Simulation summary

Au$_{4}$MgTi [No. 65] by r2SCAN meta-GGA → volume 17.0 Å³/atom